HSE06 run on wurtzite zinc oxide, Cu at the Zn position neighboring Li at the Zn position, charge 0, spin 1, about Cs symmetry, nucleus: Zn with 4 O at 1.96 to 1.97 Å, 3.21 Å from the atom with the most spin, mean of 2 alike finished: ⁶⁷Zn electric quadrupole coupling e²qQ/h = 4.81 MHz, η_EFG = 0.49, Voronoi atomic spin population ρ = 0.003 electrons, l = 0 projected spin population in the atom's PAW sphere = -0.002 electrons, p-orbital spin population in the atom's PAW sphere = -0.001 electrons, atomic d spin population ρ_d (PAW sphere) = 0.007 electrons
PBEsol on HSE06 geometries run on wurtzite AlN [P63mc], Zn on Al's site next to Zn on Al's site, charge 0, spin 1, about Cs symmetry, nucleus: Zn with 4 N at 1.94 to 2.30 Å, part of the defect, 1.98 Å from the atom with the most spin (remark: not a gapped ground state in this method; sensitive to the k-mesh) finished: ⁶⁷Zn electric quadrupole coupling e²qQ/h = 43.5 MHz, Voronoi atomic spin population ρ = 0.076 electrons